Relaxed structures from a DFT study of interstitial Si near the interface of Si4O5N2 on Si(001)

They can include metastable forms and reference structures, such as a clean host or a free molecule. Learned potentials proposed many of the starting structures, and made any amorphous part.

A periodic cell (H6N22O54Si155, charge -2), relaxed in r2SCAN:
237
Lattice="11.5491 0 0 0 11.5491 0 -0.5436 -0.5228 28.8671" pbc="T T T"
O 10.855 7.337 0.135
O 3.273 11.334 0.322
O 0.386 11.359 0.276
Si 9.249 3.83 0.546
Si 10.292 11.422 0.505
O 5.081 6.035 0.589
Si 4.914 11.27 0.644
Si 2.146 3.57 0.705
Si 4.52 7.552 0.656
Si 5.125 3.279 0.846
Si 9.433 7.479 1.026
Si 2.232 7.602 1.047
Si 1.82 11.366 1.129
Si 9.537 1.792 1.805
O 5.548 8.095 1.796
Si 5.436 5.243 2.03
Si 9.542 9.605 1.981
Si 5.463 1.463 2.15
Si 1.773 5.539 2.055
Si 9.379 5.516 2.201
Si 1.813 1.833 2.259
Si 5.53 9.676 2.281
Si 1.801 9.447 2.4
Si 7.569 1.735 3.258
Si 11.327 1.865 3.419
Si 7.38 5.609 3.39
Si 11.381 5.574 3.438
Si 7.606 9.665 3.397
Si 3.64 5.578 3.522
Si 11.326 9.475 3.537
Si 3.682 1.737 3.646
Si 3.689 9.584 3.741
Si 7.485 3.668 4.737
Si 7.503 7.614 4.705
Si 11.357 -0.084 4.809
Si 7.582 -0.049 4.827
Si 11.348 7.514 4.83
Si 3.693 3.702 4.929
Si 11.364 3.715 4.867
Si 3.698 7.536 4.887
Si 3.649 -0.089 5.067
Si 5.665 -0.101 6.24
Si 9.472 -0.091 6.213
Si 1.739 3.704 6.244
Si 5.643 3.7 6.228
Si 9.405 3.721 6.171
Si 1.737 7.559 6.196
Si 5.648 7.578 6.189
Si 9.405 7.551 6.151
Si 1.674 -0.099 6.27
Si 9.435 5.651 7.544
Si 9.452 9.495 7.522
Si 1.739 1.804 7.622
Si 5.638 1.795 7.606
Si 9.461 1.817 7.579
Si 1.756 5.652 7.577
Si 5.654 5.652 7.556
Si 1.725 9.492 7.551
Si 5.634 9.501 7.561
Si 3.695 1.782 8.938
Si 3.709 5.664 8.925
Si 7.549 5.664 8.948
Si 11.375 5.665 8.929
Si 3.669 9.515 8.89
Si 7.554 9.514 8.928
Si 11.374 9.509 8.918
Si 7.552 1.79 8.961
Si 11.377 1.807 8.965
Si -0.148 -0.131 10.324
Si 3.687 -0.145 10.302
Si 7.549 -0.134 10.338
Si -0.135 3.735 10.293
Si 3.712 3.714 10.275
Si 7.552 3.725 10.284
Si -0.144 7.614 10.291
Si 3.686 7.617 10.279
Si 7.558 7.605 10.299
Si 1.799 3.696 11.646
Si 5.632 3.735 11.634
Si 9.481 3.707 11.612
Si 9.494 7.643 11.64
Si 5.613 7.681 11.627
Si 1.791 -0.141 11.7
Si 5.593 -0.134 11.68
Si 9.489 -0.123 11.694
Si 1.78 7.588 11.672
Si 5.572 5.729 12.887
Si 9.53 5.662 12.87
Si 5.61 1.806 13.004
Si 9.504 1.82 13.027
Si 1.795 5.619 12.987
Si 1.795 1.793 13.065
Si 1.843 9.492 13.094
Si 5.656 9.544 13.129
Si 9.49 9.525 13.094
Si 7.563 5.827 14.074
Si 7.553 1.802 14.338
Si -0.161 5.493 14.297
Si -0.143 1.748 14.437
Si 3.735 1.877 14.43
Si 3.722 5.707 14.359
Si -0.107 9.433 14.425
Si 3.754 9.486 14.55
Si 7.601 9.663 14.538
Si 7.383 3.904 15.304
Si -0.065 7.403 15.617
Si 7.589 7.591 15.636
Si -0.14 -0.202 15.796
Si 3.829 -0.038 15.782
Si -0.197 3.64 15.846
Si 3.673 3.837 15.809
Si 3.738 7.51 15.923
Si 7.729 0.082 15.995
Si 9.139 3.868 16.744
Si 5.702 4.504 16.841
Si 9.539 7.073 16.833
Si 1.826 0.254 16.929
Si 5.803 6.853 16.944
H 1.776 1.753 16.979
Si 1.722 6.858 17.044
Si 1.746 4.384 17.119
Si 5.718 0.179 17.217
N 9.331 5.417 17.448
Si 9.729 -0.065 17.47
O 8.395 2.8 17.815
O 5.721 10.358 18.159
N 5.702 1.528 18.386
O 6.184 4.089 18.409
O 9.537 10.175 18.431
O 6.262 7.057 18.521
O 1.431 7.616 18.494
N 9.829 7.562 18.493
O 10.22 1.078 18.571
Si 6.995 2.696 18.636
O 1.965 3.782 18.655
O 3.549 9.014 18.835
Si 9.691 5.94 19.014
Si 1.927 0.003 19.223
Si 4.601 10.129 19.308
Si 9.468 8.905 19.438
N 3.663 0.026 19.47
O 11.044 5.256 19.6
Si 2.157 8.573 19.607
Si 4.591 1.444 19.744
N 1.055 1.422 19.874
Si 7.136 7.068 19.881
N 1.306 10.088 19.934
Si 1.886 2.933 20.041
N 7.876 8.634 20.041
Si 10.881 1.275 20.05
O 7.479 2.295 20.126
N 8.41 5.864 20.145
N 3.474 2.537 20.586
O 10.523 8.992 20.722
O 5.394 9.662 20.656
O 7.536 -0.351 20.772
O 10.668 -0.053 20.937
O 10.136 2.43 20.94
H 6.131 6.897 20.934
Si 6.993 9.697 21.022
O 1.059 3.84 21.129
Si 0.216 5.238 21.054
Si 0.038 10.177 21.102
Si 7.067 1.141 21.213
N 5.393 1.202 21.305
Si 2.839 7.006 21.284
O 1.301 6.385 21.352
Si 8.813 5.51 21.771
H 2.962 0.433 22.032
Si 3.886 1.573 22.043
N 10.508 5.617 22.15
O 8.405 4.011 22.223
Si 9.2 2.598 22.283
O 8.013 1.501 22.472
O 7.946 6.577 22.627
O 7.21 9.207 22.571
O 0.688 10.295 22.596
Si 7.124 7.774 23.332
O 5.536 7.417 23.398
O 3.911 2.005 23.618
O 10.107 2.477 23.603
H 1.503 5.465 23.686
Si 10.81 6.105 23.768
O 10.627 7.73 23.967
Si 0.993 10.839 24.115
O 2.476 -0.09 24.391
H 6.974 4.366 24.39
N 0.748 5.484 24.364
O 3.126 8.066 24.361
O -0.018 0.489 24.496
O 9.56 5.498 24.601
Si 4.617 7.51 24.722
Si 3.537 1.037 24.911
Si 10.479 1.634 24.928
N 7.736 7.743 24.938
N 0.789 9.431 25.079
N 7.001 4.954 25.211
Si 10.8 8.714 25.26
O 4.876 0.287 25.425
O 4.503 6.034 25.419
Si 8.267 6.084 25.38
O 9.708 9.891 25.403
O 9.204 0.903 25.615
Si 2.102 8.481 25.581
N 5.287 8.645 25.825
O -0.47 2.696 25.977
Si 1.258 5.546 26.013
Si 6.972 8.844 26.049
N 7.219 10.563 26.03
O 2.973 1.961 26.114
Si 5.636 5.154 26.217
Si 8.858 11 26.247
O 1.781 7.059 26.292
O 2.391 4.466 26.433
O 10.802 7.838 26.613
O 2.866 9.413 26.647
Si 5.885 -0.061 26.666
N 5.017 3.674 26.819
Si 3.327 3.281 27.034
N -0.104 5.221 27.007
N 8.752 6.162 26.998
Si 4.362 9.138 27.18
O 6.451 1.32 27.303
Si -0.455 3.564 27.34
O 6.198 6.064 27.449
Si 10.36 6.49 27.415
O 7.357 8.401 27.569
O 9.204 10.972 27.832
N 5.036 10.563 27.878
Si 6.005 2.757 27.958
Si 7.528 6.824 28.006
O 9.745 3.485 28.181
O 4.276 7.913 28.21
O 0.633 2.851 28.277
O 7.331 3.482 28.528
H 1.148 7.322 28.566
N 3.12 2.969 28.738

A periodic cell (H6N22O54Si155), relaxed in r2SCAN:
237
Lattice="11.5491 0 0 0 11.5491 0 -0.5436 -0.5228 28.8671" pbc="T T T"
O 3.267 11.408 0.31
O 0.323 11.472 0.327
Si 2.236 3.669 0.646
Si 9.361 3.967 0.605
O 5.183 6.128 0.571
Si 4.6 7.64 0.599
Si 4.916 11.355 0.605
Si 10.248 0.048 0.68
Si 5.239 3.41 0.848
Si 9.574 7.625 0.897
Si 2.304 7.671 0.998
Si 1.806 11.446 1.111
O 5.603 8.187 1.761
Si 9.582 1.949 1.944
Si 5.518 5.363 2.03
Si 1.827 5.613 2.025
Si 9.553 9.677 2.007
Si 5.492 1.551 2.118
Si 1.845 1.921 2.222
Si 9.466 5.694 2.177
Si 5.534 9.757 2.264
Si 1.808 9.5 2.357
Si 7.574 1.8 3.298
Si 11.443 5.631 3.44
Si 7.457 5.71 3.381
Si 7.604 9.713 3.405
Si 11.396 1.947 3.473
Si 3.684 5.627 3.501
Si 11.35 9.509 3.533
Si 3.704 1.779 3.621
Si 3.686 9.614 3.716
Si 7.51 3.738 4.723
Si 7.501 7.668 4.717
Si 11.379 -0.05 4.801
Si 7.583 -0.011 4.831
Si 11.37 7.55 4.832
Si 3.711 3.739 4.907
Si 11.405 3.782 4.896
Si 3.699 7.565 4.874
Si 3.646 -0.06 5.037
Si 9.41 7.557 6.144
Si 5.653 -0.103 6.222
Si 9.481 -0.084 6.197
Si 5.653 3.713 6.209
Si 9.419 3.731 6.168
Si 1.746 7.555 6.203
Si 5.638 7.577 6.19
Si 1.682 -0.096 6.261
Si 1.77 3.72 6.255
Si 1.71 9.487 7.545
Si 9.441 9.492 7.515
Si 1.726 1.796 7.616
Si 5.625 1.787 7.585
Si 9.45 1.808 7.572
Si 1.751 5.645 7.602
Si 5.636 5.642 7.564
Si 9.411 5.644 7.55
Si 5.611 9.495 7.555
Si 3.679 1.739 8.923
Si 7.529 1.742 8.943
Si 3.695 5.616 8.942
Si 11.346 5.613 8.934
Si 3.644 9.476 8.879
Si 7.53 9.473 8.911
Si 11.351 9.468 8.905
Si 11.359 1.763 8.958
Si 7.524 5.612 8.957
Si 7.509 -0.188 10.321
Si 3.671 3.642 10.279
Si -0.194 3.665 10.302
Si 7.505 3.652 10.284
Si -0.19 7.562 10.275
Si 3.647 7.574 10.269
Si 7.516 7.559 10.282
Si -0.19 11.359 10.312
Si 3.645 11.354 10.285
Si 1.747 3.592 11.646
Si 5.585 3.62 11.647
Si 9.416 3.581 11.628
Si 5.57 7.606 11.616
Si 9.445 7.552 11.63
Si 1.725 7.508 11.659
Si 1.743 11.317 11.687
Si 5.546 11.325 11.662
Si 9.439 11.332 11.685
Si 9.452 5.553 12.841
Si 5.511 5.633 12.85
Si 5.544 1.672 13.029
Si 1.724 5.522 12.957
Si 1.71 1.674 13.07
Si 9.418 1.68 13.067
Si 1.768 9.396 13.091
Si 9.422 9.424 13.083
Si 5.591 9.455 13.116
Si 7.487 5.679 14.047
Si -0.244 5.343 14.242
Si 3.657 5.584 14.301
Si 7.461 1.577 14.4
Si 3.642 1.71 14.435
Si -0.19 9.321 14.419
Si -0.221 1.587 14.464
Si 3.683 9.363 14.525
Si 7.526 9.514 14.525
Si 7.283 3.727 15.241
Si -0.181 7.251 15.539
Si 7.472 7.44 15.608
Si 3.571 3.705 15.727
Si 3.705 -0.208 15.815
Si 11.248 3.506 15.821
Si 3.677 7.369 15.871
Si -0.248 11.185 15.864
Si 7.604 -0.181 16.109
Si 9.012 3.699 16.702
Si 5.592 4.304 16.767
Si 9.421 6.932 16.774
Si 5.705 6.654 16.931
Si 1.63 6.768 16.936
Si 1.715 0.012 17.027
H 1.689 1.507 17.089
Si 1.664 4.237 17.058
Si 5.542 -0.194 17.317
N 9.164 5.269 17.37
Si 9.65 -0.28 17.612
O 8.273 2.581 17.729
O 1.305 7.753 18.226
O 5.293 9.946 18.194
O 6.021 3.795 18.304
N 5.631 1.183 18.439
N 9.711 7.419 18.425
O 1.95 3.49 18.502
O 6.129 6.755 18.517
Si 6.882 2.444 18.583
O 9.541 9.991 18.623
O 10.151 0.89 18.672
Si 9.592 5.788 18.918
O 11.048 5.185 19.334
Si 1.819 -0.232 19.355
Si 9.285 8.644 19.495
Si 4.365 9.773 19.543
N 3.529 -0.258 19.625
O 3.377 8.474 19.567
Si 1.758 8.206 19.703
Si 4.519 1.158 19.802
Si 7.008 6.865 19.873
N 7.627 8.491 19.906
N 1.011 1.28 19.963
Si 1.894 2.827 19.99
O 7.416 2.208 20.087
N 8.373 5.723 20.108
N 1.206 9.825 20.139
Si 10.84 1.062 20.151
N 3.463 2.371 20.548
O 1.254 6.878 20.627
Si 0.362 5.435 20.687
O 7.511 11.12 20.665
O 5.338 9.586 20.818
O 1.292 4.093 20.891
O 10.664 -0.3 21.025
O 10.139 2.273 20.986
H 6.053 6.628 20.956
O 10.011 8.357 20.964
Si 6.95 9.627 20.969
Si 7.055 1.05 21.187
N 5.383 1.06 21.334
Si 0.305 10.24 21.561
Si 8.921 5.453 21.713
N 10.681 5.504 21.901
Si 3.932 1.571 22.094
H 3.041 0.436 22.233
Si 9.211 2.519 22.315
O 8.514 3.99 22.28
O 7.99 1.451 22.443
Si 10.814 8.438 22.457
O 7.351 9.215 22.492
O 8.084 6.601 22.55
O 1.1 11.112 22.681
O 5.636 7.47 23.327
Si 7.232 7.802 23.264
Si 11.082 6.224 23.43
O 4.021 2.172 23.616
O 10.118 2.37 23.628
H 1.739 5.479 23.631
O 10.045 9.118 23.784
N 0.932 5.595 24.239
Si 1.18 -0.392 24.294
H 7.113 4.503 24.271
O 3.237 8.15 24.293
O 9.798 5.888 24.392
O 2.654 0.108 24.66
Si 4.73 7.606 24.664
O 0.084 0.638 24.874
N 7.814 7.852 24.876
N 0.884 9.572 24.934
Si 3.724 1.266 24.971
Si 10.484 1.752 25.065
N 7.196 5.059 25.112
Si 8.45 6.232 25.243
Si 10.792 9.152 25.241
O 5.073 0.515 25.426
O 4.669 6.123 25.357
Si 2.183 8.596 25.475
O 9.201 1.095 25.799
N 5.384 8.759 25.772
Si 1.374 5.682 25.927
O 10.997 2.964 25.978
Si 7.072 8.96 25.999
Si 5.822 5.253 26.138
O 10.876 7.805 26.127
O 9.982 10.179 26.145
N 7.308 10.68 26.083
O 3.13 2.171 26.157
O 1.864 7.198 26.219
O 2.539 4.657 26.411
Si 8.854 -0.303 26.537
O 2.937 9.506 26.572
Si 5.97 0.053 26.699
N 5.182 3.808 26.812
N 8.89 6.239 26.877
Si 3.474 3.489 27.046
N 0.036 5.379 26.961
Si 4.427 9.227 27.115
Si 10.483 6.662 27.228
O 6.532 1.401 27.402
Si -0.349 3.756 27.359
O 6.338 6.15 27.397
O 7.491 8.484 27.502
Si 7.679 6.903 27.899
N 5.06 10.656 27.855
Si 6.138 2.883 27.967
O 8.937 -0.176 28.148
O 0.798 2.963 28.164
O 4.346 7.999 28.153
O 9.975 3.72 28.382
O 7.506 3.564 28.497
H 1.248 7.357 28.504
N 3.243 3.141 28.75
O 10.413 7.141 28.792

A periodic cell (H6N22O54Si155), relaxed in r2SCAN:
237
Lattice="11.5491 0 0 0 11.5491 0 -0.5436 -0.5228 28.8671" pbc="T T T"
O 11.014 7.407 0.067
O 0.351 11.513 0.368
O 3.322 11.484 0.365
Si 9.414 3.91 0.611
Si 10.278 0.094 0.733
Si 2.281 3.64 0.671
O 5.29 6.101 0.653
Si 4.7 7.604 0.704
Si 4.961 11.358 0.684
Si 5.28 3.372 0.876
Si 9.592 7.545 0.963
Si 2.371 7.674 0.986
Si 1.844 11.472 1.141
Si 9.606 1.951 2.027
Si 1.87 5.612 2.015
O 5.503 8.117 2.024
Si 9.581 9.66 1.977
Si 5.566 5.301 2.099
Si 5.528 1.539 2.188
Si 9.499 5.623 2.215
Si 1.875 1.929 2.275
Si 1.848 9.501 2.349
Si 5.529 9.743 2.352
Si 7.599 1.795 3.356
Si -0.062 5.63 3.446
Si 7.497 5.658 3.426
Si 7.642 9.697 3.401
Si 11.428 1.962 3.522
Si 3.704 5.615 3.522
Si 11.375 9.511 3.511
Si 3.726 1.787 3.667
Si 3.673 9.64 3.77
Si 7.526 7.655 4.712
Si 11.388 -0.058 4.801
Si 7.598 -0.038 4.846
Si 7.524 3.719 4.779
Si 11.383 7.559 4.821
Si 3.714 3.745 4.94
Si 11.426 3.801 4.924
Si 3.703 7.567 4.879
Si 3.638 -0.043 5.082
Si 9.424 7.558 6.139
Si 9.493 -0.092 6.204
Si 5.654 3.712 6.235
Si 9.437 3.734 6.192
Si 1.746 7.56 6.197
Si 5.65 7.575 6.176
Si 5.662 11.435 6.228
Si 1.667 -0.092 6.279
Si 1.776 3.727 6.282
Si 1.7 9.486 7.543
Si 5.608 9.485 7.549
Si 9.441 9.488 7.514
Si 1.707 1.798 7.622
Si 5.619 1.777 7.584
Si 9.453 1.803 7.574
Si 1.74 5.664 7.601
Si 5.633 5.655 7.56
Si 9.411 5.656 7.553
Si 3.664 1.73 8.903
Si 7.522 1.743 8.931
Si 3.684 5.638 8.922
Si 7.515 5.628 8.948
Si 11.338 5.629 8.932
Si 3.634 9.474 8.863
Si 7.523 9.474 8.901
Si 11.343 9.47 8.904
Si 11.348 1.767 8.964
Si 3.642 3.652 10.22
Si 7.488 -0.184 10.304
Si 11.341 -0.187 10.305
Si 7.483 3.66 10.253
Si 11.337 3.68 10.285
Si 3.626 7.584 10.258
Si 7.496 7.568 10.277
Si 11.341 7.572 10.275
Si 3.62 11.35 10.262
Si 1.738 3.606 11.603
Si 5.539 3.63 11.579
Si 9.391 3.599 11.591
Si 1.706 7.516 11.65
Si 5.542 7.62 11.602
Si 9.421 7.568 11.62
Si 5.516 11.331 11.631
Si 9.413 -0.206 11.663
Si 1.724 11.318 11.67
Si 5.455 5.623 12.792
Si 9.417 5.56 12.812
Si 1.702 5.521 12.926
Si 1.693 1.695 13.019
Si 5.478 1.702 12.958
Si 9.385 1.706 13.02
Si 1.736 9.404 13.08
Si 9.384 9.443 13.064
Si 5.549 9.473 13.095
Si 7.423 5.674 13.974
Si 11.278 5.328 14.194
Si 7.388 1.65 14.293
Si 3.63 5.589 14.273
Si -0.237 1.616 14.389
Si 3.605 1.723 14.403
Si -0.231 9.329 14.396
Si 3.645 9.383 14.516
Si 7.479 9.558 14.493
Si 7.24 3.756 15.219
Si -0.237 7.234 15.481
Si 7.369 7.439 15.501
Si 3.526 3.711 15.697
Si 3.644 -0.182 15.804
Si 11.206 3.496 15.788
Si 3.636 7.376 15.841
Si -0.263 11.239 15.782
Si 7.5 -0.045 15.981
Si 9.302 6.84 16.596
Si 8.961 3.665 16.693
Si 5.537 4.33 16.734
Si 1.579 6.748 16.87
Si 5.665 6.671 16.915
Si 1.657 0.064 17.025
Si 1.616 4.237 17.025
H 1.642 1.56 17.052
Si 5.481 -0.117 17.3
Si 9.528 -0.08 17.367
N 9.135 5.229 17.354
O 8.191 2.571 17.728
O 9.104 10.106 18.138
N 9.468 7.474 18.18
O 1.288 7.726 18.164
O 5.268 10.035 18.2
O 5.962 3.847 18.279
N 5.541 1.24 18.448
O 1.895 3.525 18.49
O 6.14 6.757 18.491
O 10.106 0.882 18.596
Si 6.794 2.49 18.585
Si 9.538 5.907 18.858
Si 9.039 8.807 19.068
O 11.02 5.415 19.328
Si 1.731 -0.203 19.367
O 3.359 8.552 19.513
Si 4.338 9.851 19.545
N 3.444 -0.216 19.645
Si 1.756 8.243 19.611
Si 4.428 1.209 19.816
N 7.537 8.586 19.845
Si 6.991 6.936 19.863
N 0.933 1.324 19.95
Si 1.806 2.884 19.987
N 1.071 9.812 20.001
Si 10.767 1.093 20.087
O 7.294 2.299 20.104
N 8.407 5.867 20.132
O 10.109 8.802 20.267
N 3.37 2.418 20.575
O 1.338 6.954 20.593
O 7.463 -0.334 20.703
Si 0.361 5.594 20.676
O 5.301 9.665 20.832
O 10.059 2.291 20.926
O 1.186 4.169 20.857
O 10.569 -0.258 20.972
H 6.043 6.71 20.957
Si 6.921 9.704 20.968
Si -0.379 9.778 20.96
Si 6.968 1.141 21.216
N 5.285 1.088 21.354
Si 9.008 5.616 21.738
N 10.752 5.847 21.931
Si 3.825 1.586 22.115
H 2.825 0.52 22.243
Si 9.217 2.576 22.303
O 8.694 4.114 22.284
O 7.91 1.608 22.45
O 7.379 9.266 22.469
O 8.082 6.669 22.587
Si -0.021 8.875 23.029
O 1.196 10.051 23.135
Si 7.268 7.886 23.303
O 5.664 7.584 23.42
Si -0.284 6.419 23.509
O 10.159 2.304 23.581
O 4.012 2.105 23.66
H 1.842 5.468 23.709
H 7.151 4.658 24.198
O 10.402 9.281 24.188
N 1.013 5.559 24.291
O 9.928 6.082 24.409
Si 1.317 10.9 24.519
O 3.27 8.202 24.561
O 2.774 -0.017 24.683
O 0.208 0.521 24.662
Si 4.789 7.65 24.785
N 7.921 7.928 24.892
Si 3.802 1.177 25.013
Si 10.616 1.628 24.97
N 7.28 5.119 25.089
Si 8.547 6.297 25.25
O 4.739 6.131 25.399
O 5.172 0.455 25.456
N 1.03 9.61 25.622
O 9.369 0.944 25.732
Si 10.95 9.158 25.724
O -0.383 2.787 25.94
Si 2.297 8.502 25.86
N 5.503 8.763 25.889
Si 1.422 5.565 25.98
Si 5.904 5.244 26.144
Si 7.194 8.975 26.063
O 3.235 2.046 26.237
N 7.406 10.685 26.181
O 2.584 4.512 26.381
O 1.967 7.028 26.407
O 11.01 7.718 26.407
O 10.011 10.074 26.611
Si 8.931 -0.289 26.67
Si 6.053 0.051 26.762
N 5.248 3.793 26.819
N 8.949 6.199 26.897
N 0.073 5.214 26.989
O 3.112 9.286 26.99
Si 3.551 3.414 27.065
Si -0.295 3.578 27.341
Si 4.669 9.165 27.32
O 6.612 1.428 27.405
O 6.414 6.107 27.418
Si 10.543 6.49 27.352
O 7.607 8.45 27.549
Si 7.746 6.86 27.93
Si 6.188 2.887 27.996
N 5.193 10.674 27.97
O 0.835 2.835 28.212
O 8.951 0.063 28.251
O 9.97 3.509 28.295
O 4.774 7.965 28.38
H 1.256 7.378 28.525
O 7.522 3.59 28.572
N 3.291 3.125 28.775

A periodic cell (H6N22O54Si155, charge +1, net moment 1 μB), relaxed in r2SCAN:
237
Lattice="11.5491 0 0 0 11.5491 0 -0.5436 -0.5228 28.8671" pbc="T T T"
O 10.965 7.469 0.197
O 0.431 11.389 0.303
O 3.326 11.361 0.305
Si 10.34 11.467 0.529
Si 2.219 3.633 0.643
O 5.176 6.101 0.579
Si 4.599 7.615 0.618
Si 4.968 11.334 0.628
Si 9.358 3.954 0.665
Si 5.254 3.378 0.894
Si 9.513 7.547 1.049
Si 2.304 7.645 1.019
Si 1.879 11.398 1.128
O 5.632 8.165 1.749
Si 9.586 1.846 1.818
Si 1.796 5.581 2.017
Si 9.569 9.659 2.007
Si 5.505 1.519 2.147
Si 5.498 5.344 2.051
Si 1.851 1.884 2.21
Si 9.391 5.619 2.292
Si 5.565 9.729 2.274
Si 1.836 9.469 2.384
Si 7.604 1.758 3.269
Si 11.375 1.887 3.412
Si 7.623 9.702 3.412
Si 3.654 5.603 3.5
Si 11.427 5.604 3.451
Si 7.394 5.676 3.45
Si 11.363 9.488 3.531
Si 3.7 1.76 3.624
Si 3.715 9.587 3.726
Si 7.5 3.686 4.731
Si 7.497 7.66 4.732
Si 11.375 -0.073 4.788
Si 7.588 -0.025 4.832
Si 11.366 7.531 4.829
Si 3.703 3.717 4.906
Si 11.385 3.727 4.859
Si 3.7 7.54 4.875
Si 3.646 -0.08 5.035
Si 9.41 7.545 6.143
Si 1.676 -0.113 6.247
Si 5.653 -0.113 6.215
Si 9.484 -0.099 6.193
Si 1.75 3.689 6.23
Si 5.643 3.68 6.208
Si 9.416 3.708 6.157
Si 1.74 7.544 6.191
Si 5.634 7.567 6.192
Si 5.64 5.626 7.546
Si 9.412 5.629 7.535
Si 1.702 9.476 7.532
Si 5.603 9.487 7.548
Si 9.438 9.481 7.51
Si 1.718 1.777 7.599
Si 5.614 1.767 7.583
Si 9.448 1.794 7.564
Si 1.738 5.627 7.57
Si 3.666 1.724 8.904
Si 7.524 1.734 8.928
Si 11.357 1.756 8.945
Si 3.686 5.611 8.903
Si 7.522 5.608 8.939
Si 11.345 5.611 8.916
Si 3.635 9.474 8.863
Si 7.524 9.469 8.899
Si 11.348 9.464 8.897
Si 3.66 3.643 10.23
Si 3.639 7.568 10.24
Si 7.501 3.65 10.256
Si -0.192 3.667 10.277
Si -0.192 7.559 10.262
Si 7.51 7.555 10.267
Si 3.635 11.348 10.268
Si -0.194 11.359 10.299
Si 7.502 11.36 10.305
Si 1.754 3.603 11.608
Si 5.565 3.627 11.591
Si 9.414 3.592 11.592
Si 1.726 7.509 11.641
Si 5.557 7.61 11.593
Si 9.44 7.56 11.613
Si 5.537 11.332 11.639
Si 9.432 -0.207 11.664
Si 1.74 11.321 11.671
Si 5.489 5.625 12.805
Si 9.446 5.557 12.814
Si 1.729 5.522 12.932
Si 1.723 1.695 13.03
Si 5.521 1.7 12.978
Si 9.414 1.702 13.029
Si 1.768 9.402 13.071
Si 9.415 9.439 13.06
Si 5.58 9.465 13.094
Si 7.461 5.682 13.989
Si -0.242 5.34 14.205
Si 7.434 1.648 14.329
Si 3.66 5.586 14.283
Si -0.207 1.623 14.4
Si 3.643 1.732 14.412
Si -0.193 9.333 14.389
Si 3.678 9.383 14.514
Si 7.516 9.548 14.497
Si 7.283 3.768 15.24
Si -0.187 7.251 15.491
Si 7.436 7.442 15.532
Si 3.569 3.714 15.723
Si 3.701 -0.178 15.803
Si 11.248 3.508 15.797
Si 3.682 7.382 15.843
Si -0.22 11.237 15.786
Si 7.558 -0.071 16.013
Si 9.018 3.699 16.703
Si 9.38 6.882 16.65
Si 5.584 4.339 16.762
Si 5.711 6.683 16.924
Si 1.632 6.753 16.874
Si 1.712 0.097 17.006
H 1.691 1.594 17.038
Si 1.656 4.253 17.044
Si 5.533 -0.115 17.314
Si 9.602 -0.093 17.402
N 9.216 5.257 17.386
O 8.245 2.595 17.725
O 1.344 7.713 18.188
O 5.312 10.043 18.227
O 6.017 3.856 18.31
N 9.583 7.497 18.254
O 9.302 10.138 18.311
O 10.182 0.974 18.549
N 5.598 1.25 18.459
O 1.917 3.59 18.541
O 6.185 6.798 18.503
Si 6.859 2.498 18.591
Si 9.605 5.911 18.897
Si 9.15 8.803 19.183
Si 1.798 -0.15 19.34
O 11.052 5.409 19.447
Si 1.801 8.246 19.625
O 3.398 8.573 19.559
Si 4.386 9.867 19.57
N 3.5 -0.193 19.673
Si 4.491 1.234 19.826
Si 7.035 6.948 19.872
N 7.616 8.589 19.896
Si 10.825 1.149 20.044
N 0.993 1.357 19.956
Si 1.859 2.926 20.025
N 1.113 9.849 19.961
O 7.399 2.275 20.097
N 8.44 5.868 20.139
O 10.177 8.75 20.467
N 3.428 2.446 20.592
O 1.356 6.994 20.641
O 7.519 -0.35 20.753
Si 0.408 5.623 20.779
O 10.548 -0.23 20.872
O 10.146 2.324 20.936
O 1.245 4.196 20.948
O 5.349 9.669 20.858
Si -0.321 9.861 20.918
H 6.087 6.721 20.965
Si 6.966 9.695 21.012
Si 7.048 1.143 21.222
N 5.367 1.141 21.359
Si 9.023 5.603 21.735
N 10.766 5.867 22.039
Si 3.917 1.641 22.123
H 2.998 0.522 22.286
Si 9.284 2.58 22.299
O 8.72 4.096 22.259
O 8 1.591 22.46
O 7.393 9.24 22.526
O 8.131 6.646 22.602
Si 0.907 9.476 22.845
O 1.04 -0.408 22.956
Si 7.296 7.83 23.31
O 5.708 7.457 23.376
O 10.238 2.337 23.591
O 4.047 2.216 23.657
H 1.446 4.893 23.735
Si 11.019 6.175 23.713
O 10.914 7.816 24.055
N 0.916 5.501 24.346
O 3.306 8.129 24.301
H 7.162 4.464 24.397
O 9.723 5.635 24.515
Si 1.242 -0.2 24.551
Si 4.792 7.563 24.697
O 2.767 0.128 24.809
N 7.902 7.847 24.923
N 0.95 9.584 24.872
Si 3.823 1.338 25.035
Si 10.477 1.837 25.103
O 0.219 0.837 25.178
N 7.198 5.043 25.224
Si 10.929 8.853 25.327
O 4.685 6.1 25.41
Si 8.455 6.19 25.361
O 9.888 10.067 25.377
O 5.182 0.613 25.482
Si 2.285 8.577 25.48
O 9.216 1.022 25.683
N 5.413 8.72 25.806
O 10.772 3.091 26.047
Si 1.401 5.663 26.005
Si 7.095 8.924 26.042
N 7.334 10.638 26.046
O 3.146 2.228 26.179
Si 5.828 5.24 26.225
O 1.806 7.223 26.173
Si 8.952 -0.457 26.273
O 2.589 4.702 26.517
O 2.969 9.512 26.577
Si 6.055 0.05 26.739
O 10.948 8.09 26.728
N 5.209 3.787 26.883
N 8.946 6.308 26.977
Si 3.504 3.499 27.125
N 0.065 5.427 27.054
Si 4.466 9.217 27.147
Si -0.375 3.807 27.433
O 6.63 1.368 27.488
O 6.364 6.164 27.453
Si 10.525 6.679 27.471
O 7.49 8.495 27.563
O 9.296 11.01 27.845
N 5.116 10.642 27.862
Si 6.18 2.856 28.026
Si 7.691 6.922 27.993
O 0.813 2.954 28.114
O 4.321 7.98 28.161
O 7.552 3.574 28.492
O 10.038 3.82 28.548
H 1.264 7.376 28.523
N 3.252 3.103 28.795
